orthorhombic AgAuGa2S4 in P2221, #17, (2,2) superlattice / r²SCAN (remark: doubtful) / hole mass (harmonic mean over directions): 1.308 m_e